Simulation summary

With DFT (LDA), we obtain for tetragonal Mo5Si3 in I4/mcm, tetragonal a density of states within about 0.4 eV of the Fermi energy of 0.895 states/eV per atom.